Computed values

Within AM05, Y6AsBi3Sb2 (C2) is found to have an electronic DOS in a window of about ±0.4 eV centered on the Fermi energy of 0.177 states/eV per atom. Tungsten incorporated on the hafnium sublattice in ScHfPt4In2 (No. 187) (1-in-4 replacement) was studied in r²SCAN, where its electronic DOS in a window of about ±0.4 eV centered on the Fermi energy equals 0.473 states/eV per atom. Mg5Rh6Si (No. 65) was studied in SevenNet-0 (machine-learned potential), where its atomic volume equals 14.7 Å³ per atom. Within r²SCAN, cobalt incorporated on the copper sublattice (7-fold site) in SrHfCu4Al2 (No. 187) (1-in-16 replacement) is found to have a ΔE_sub of 0.46 eV. A (001) slab of Y2Se3 (No. 70) (thickness t = 12.1 Å) was studied in HSE, where its ionisation energy equals 5.79 eV. Within MACE-MPA-0 (machine-learned potential), a (001) slab of ScNiP (No. 62) (thickness t = 14.0 Å) is found to have a surface energy γ of 1.82 J m⁻². Rhenium incorporated on the magnesium sublattice in wurtzite-derived Mg2PN3 (1-in-16 replacement) was studied in WC, where its net spin magnetisation per cell equals 3 μ_B. Within HSE03, Sc4RhAu2Ag (No. 166) is found to have an electronic DOS in a window of about ±0.2 eV centered on the Fermi energy of 0.554 states/eV per atom. Within HISS, a neutral missing oxygen atom (site 2 of 2) in La2NiGaO6 (No. 12) (cell size N_atoms = 40) (remark: doubtful) is found to have a net spin magnetisation per cell of 4 μ_B. A sheet of TlBr (Cmcm) (2 layers) was studied in HSE, where its calculated direct gap Eg,dir equals 3.271 eV. Measurements on bulk TlBr (CsCl structure, Pm-3m) find a smallest direct gap of 3.02 eV (4.2 K, X6+ to X6-). A (11-20) slab of CsLuTe2 (No. 194) (thickness t = 8.8 Å) was studied in HSE, where its calculated direct gap Eg,dir equals 2.575 eV. Within r²SCAN, a (010) slab of V6Mo2Mn (No. 12) (thickness t = 6.4 Å) is found to have an electronic DOS in a window of about ±0.2 eV centered on the Fermi energy of 1.138 states/eV per atom.